Calculated properties

3C-CSi (space group No. 216) by PBEsol → ΔE (vs. R3m phase) 1.01 meV/atom